Simulation summary

Crystal, Symmetry, System, Functional, ⁸⁷Sr QCC (eQV_zz/h) [MHz], Voronoi spin population of the atom [electrons]
monoclinic HfO2, P21/c, "Sr on Hf's site next to W on Hf's site, charge -2, spin 1, about C1 symmetry, nucleus: Sr with 7 O at 2.27 to 2.47 Å, part of the defect, 3.34 Å from the atom with the most spin", PBEsol on HSE06 geometries, 47.7, 0.002